Computed values

| Compound | Space group | Method | Remark | net magnetic moment μ [μ_B/atom] |
|---|---|---|---|---|
| HfAs2O7 | P21 | DFT-r2SCAN | - | 0.00 |
| tetragonal MnIn<sub>2</sub> | P4/mmm, no. 123 | DFT-r2SCAN | - | 0.00 |
| β-barium tetraborate | - | DFT-r2SCAN | - | 0.00 |
| Ag2Nb3Se6 | Pbcn | DFT-r2SCAN | - | 0.00 |
| KBeAs | P4/nmm | HSE06+D3 | - | 0.00 |
| tetragonal Th<sub>35</sub>N<sub>36</sub> | P4/mmm, no. 123 | DFT-r2SCAN | - | 0.00 |
| triclinic InGa<sub>14</sub>SbO<sub>24</sub> | P1, no. 1 | r2SCANh | - | 0.00 |
| trigonal barium aluminum tantalate (Ba<sub>2</sub>AlTaO<sub>6</sub>) | P-3m1, no. 164 | DFT-HSE06 | - | 0.00 |
| tetragonal PbBi<sub>2</sub>O<sub>4</sub> | P-4, no. 81 | optB86b-vdW | - | 0.00 |
| orthorhombic PaCo | Cmcm, no. 63 | r2SCAN+rVV10 | - | 0.00 |
| monoclinic Hf<sub>2</sub>TiO<sub>6</sub> | P2<sub>1</sub>/c, no. 14 | DFT-r2SCAN | - | 0.00 |
| monoclinic CaGe | P2<sub>1</sub>/c, no. 14 | DFT-r2SCAN | - | 0.00 |
| trigonal CuTi<sub>4</sub>Te<sub>8</sub> | P3m1, no. 156 | DFT-r2SCAN | the magnetic order is undecided | 0.00 |
| tetragonal Cu<sub>2</sub>FeI<sub>4</sub> | I-4, no. 82 | r2SCAN+rVV10 | - | 0.00 |
| tetragonal HfNbSb | I4/mmm, no. 139 | DFT-r2SCAN | - | 0.00 |
| rhombohedral KInO<sub>2</sub> | R-3m, no. 166 | r2SCAN+rVV10 | - | 0.00 |
| YReB4 | Pbam | DFT-r2SCAN | - | 0.00 |
| TiCoIr6 | Fm-3m | DFT-r2SCAN | - | 0.00 |
| hexagonal B<sub>5</sub>C<sub>6</sub>N<sub>5</sub> | P-6m2, no. 187 | r2SCAN+rVV10 | - | 0.00 |
| tetragonal Sc<sub>8</sub>C<sub>5</sub>F<sub>3</sub> | P-4m2, no. 115 | DFT-r2SCAN | - | 0.00 |
| orthorhombic silver bismuth disulfide (AgBiS<sub>2</sub>) | Pnma, no. 62 | r2SCAN+rVV10 | - | 0.00 |
| monoclinic ZnInGeN<sub>3</sub> | P2<sub>1</sub>, no. 4 | DFT-r2SCAN | - | 0.00 |
| hexagonal TaW<sub>3</sub>N<sub>6</sub> | P6<sub>3</sub>/mcm, no. 193 | DFT-r2SCAN | - | 0.00 |
| orthorhombic NaNi<sub>2</sub>AlO<sub>6</sub> | Cmcm, no. 63 | r2SCAN+U+rVV10 | - | 0.00 |
| monoclinic GaAl<sub>3</sub>As<sub>2</sub>P<sub>2</sub> | C2, no. 5 | DFT-HSE06 | - | 0.00 |
| rhombohedral KYCdSeS<sub>2</sub> | R3m, no. 160 | r2SCAN+rVV10 | - | 0.00 |
| monoclinic La<sub>2</sub>AsN | P2<sub>1</sub>/m, no. 11 | DFT-r2SCAN | - | 0.00 |
| rhombohedral CaNi<sub>4</sub>O<sub>8</sub> | R-3m, no. 166 | r2SCAN+U | - | 0.00 |
| orthorhombic NbMo<sub>2</sub>Te<sub>5</sub>I | Pmmn, no. 59 | DFT-r2SCAN | - | 0.00 |
| orthorhombic Y<sub>2</sub>AcS<sub>4</sub> | Cmcm, no. 63 | DFT-PBEsol | - | 0.00 |
| Ti3WC4 | C2/m | DFT-r2SCAN | - | 0.00 |
| hexagonal RbWO<sub>3</sub> | P6<sub>3</sub>/mmc, no. 194 | r2SCAN+rVV10 | - | 0.00 |